{"formula": "monoclinic Ag3SnF7", "sg": "Cm", "xc": "r²SCAN+rVV10", "volume [A^3/atom]": 13.7}